Calculated properties

amorphous-phase InGaZnO4, O atom (neighbours Zn at 2.00 Å (which has 4 O), In at 2.10 Å (5 O), Ga at 2.16 Å (5 O), In at 2.19 Å (5 O); 2.13 Å from the defect) at an O vacancy holding one H (charge +1; as H on metal; the missing O was bonded to 1 In, 2 Ga and 1 Zn; nearest metals Ga at 1.8 Å, Zn at 2.1 Å, In at 2.3 Å, Ga at 2.3 Å and Ga at 3.4 Å)
functional: HSE06 on r2SCAN geometries
remark: such values missed their lab check; a learned potential made the glass
¹⁷O QCC (C_Q): -2.19 MHz
ηQ: 0.85

amorphous oxide with a metal composition of In:Ga:Zn = 2:1:1, O atom (bonded to 1 In, 1 Ga and 2 Zn at 1.88 to 2.48 Å), quenched sample no. 1, free of defects
functional: r2SCAN
remark: such values missed their lab check; a learned potential made the glass
¹⁷O QCC (C_Q): 4.40 MHz
ηQ: 0.61

a-GaZnO (Ga:Zn = 1:5), O atom (bonded to 1 Ga and 2 Zn; 2.85 Å from the defect) at interstitial H (charge +1; as a hydroxyl; nearest metals Zn at 2.4 Å, Zn at 2.5 Å, Zn at 2.5 Å, Zn at 2.6 Å and Zn at 2.6 Å)
functional: r2SCAN
remark: such values missed their lab check; a learned potential made the glass
¹⁷O QCC (C_Q): 4.53 MHz
ηQ: 0.60

amorphous oxide with a metal composition of In:Ga:Zn = 1:3:2, O atom (bonded to 1 In, 1 Ga and 2 Zn; 2.93 Å from the defect) at interstitial H (charge -1; as a hydroxyl; nearest metals Zn at 2.4 Å, In at 2.7 Å, Ga at 2.7 Å, Zn at 2.7 Å and In at 2.8 Å)
functional: LAK on r2SCAN geometries
remark: such values missed their lab check; a learned potential made the glass; metals trap two of the electrons, and in HSE06 such forms are almost never as stable as charge +1; includes a lasting rearrangement of the glass
¹⁷O QCC (C_Q): 2.78 MHz

amorphous oxide with a metal composition of In:Ga:Zn = 3:1:1, O atom (bonded to 3 In and 1 Ga at 1.83 to 2.33 Å), quenched sample no. 4, free of defects
functional: r2SCAN with semicore states
remark: such values missed their lab check; a learned potential made the glass
¹⁷O QCC (C_Q): -2.93 MHz

amorphous oxide with a metal composition of In:Ga:Zn = 2:2:1, O atom (bonded to 1 In, 1 Ga and 1 Zn at 1.81 to 2.20 Å), quenched sample no. 3, free of defects
functional: r2SCAN
remark: such values missed their lab check; a learned potential made the glass
¹⁷O QCC (C_Q): 5.46 MHz
ηQ: 0.04

amorphous In-Ga oxide (In:Ga = 1:1), O atom (bonded to 4 In; 3.27 Å from the defect) at interstitial H (charge -1; as a hydroxyl; nearest metals Ga at 2.5 Å, In at 2.6 Å, In at 2.8 Å, In at 2.9 Å and In at 3.0 Å)
functional: r2SCAN
remark: such values missed their lab check; a learned potential made the glass; metals trap two of the electrons, and in HSE06 such forms are almost never as stable as charge +1; includes a lasting rearrangement of the glass
¹⁷O QCC (C_Q): 2.28 MHz
ηQ: 0.18

amorphous oxide with a metal composition of In:Ga:Zn = 5:1:6, O atom (bonded to 2 In and 2 Zn; to 3 In and 1 Zn without the defect; 2.85 Å from the defect) at interstitial H (charge -1; as a hydroxyl; nearest metals In at 2.5 Å, In at 2.6 Å, Zn at 2.6 Å, Zn at 2.7 Å and In at 2.9 Å)
functional: r2SCAN
remark: such values missed their lab check; a learned potential made the glass; it may ionize in a larger cell; metals trap two of the electrons, and in HSE06 such forms are almost never as stable as charge +1; includes a lasting rearrangement of the glass
¹⁷O QCC (C_Q): -3.03 MHz
ηQ: 0.47